With r²SCAN, we obtain for CoPt3 [Cmmm, no. 65] an enthalpy of formation of -0.06 eV/atom.
Calculations on NaPaO3 [R-3] with r²SCAN yield an enthalpy of formation of -3.24 eV/atom.
Calculations on Ni9Cu3Zn4N4 [Pm-3m, no. 221] with r²SCAN yield an enthalpy of formation of -0.08 eV/atom.
With r2SCAN+rVV10, we obtain for sodium bismuthate [P-1, no. 2] an enthalpy of formation of -1.30 eV/atom.
With r2SCAN+U, we obtain for Ni10Mn3O16 [C2/m, no. 12] an enthalpy of formation of -1.43 eV/atom.
With HSE06+D3, we obtain for CsLiZn2Al2Te6 [C222_1, no. 20] an enthalpy of formation of -0.71 eV/atom.
Calculations on Y7Al16NbN24 [Pm, no. 6] with r2SCANh yield an enthalpy of formation of -1.60 eV/atom.
With r2SCAN+rVV10, we obtain for Na4CuSc2In3ZrS12 [P2_1/m, no. 11] an enthalpy of formation of -1.42 eV/atom.
With r²SCAN, we obtain for Y5SiSe4 [I4/m] an enthalpy of formation of -1.88 eV/atom.
Calculations on thallium(I) orthovanadate [I-42m, no. 121] with r²SCAN yield an enthalpy of formation of -1.59 eV/atom.
With r²SCAN, we obtain for TiRuCl7 [Pnn2] an enthalpy of formation of -1.30 eV/atom.
With HSE, we obtain for Mg2Hf3O8 [P6_3mc, no. 186] an enthalpy of formation of -3.26 eV/atom.
Calculations on Hf9Ta7N24 [R-3, no. 148] with r²SCAN yield an enthalpy of formation of -1.58 eV/atom.
With r²SCAN, we obtain for Pt5Cd2AlSi7 [Imm2] an enthalpy of formation of -0.53 eV/atom.
With r2SCAN+rVV10, we obtain for (H3O)CdCl2F [P-3m1, no. 164] an enthalpy of formation of -1.37 eV/atom.
With r²SCAN, we obtain for MnCd5In [P1, no. 1] an enthalpy of formation of 0.05 eV/atom.